DFT results

| crystal | symmetry | system | method | remark | result |
|---|---|---|---|---|---|
| Ge₃Mg₄Sr | P4/mmm | - | rev-vdW-DF2 | - | theoretical energy gap 0.00 eV |
| Ba2PdAu3Ga4 | P-4m2 | neutral Ga vacancy (site 2 of 3), 30-atom cell | PBEsol | - | density of states within about 0.4 eV of the Fermi energy 0.557 states/eV per atom |
| Cd₃SnTe₄ | I4̄2m | neutral vacancy on the tin sublattice, 32 atoms per supercell, pure elements as reference | PBEsol | doubtful | E_form 0.16 eV |
| SrMnSi | P4/nmm | - | PBEsol+DMFT | - | largest lasting magnetic moment of any d shell in the paramagnetic regime 2.099 Bohr magnetons; max. instantaneous d moment 2.701 Bohr magnetons |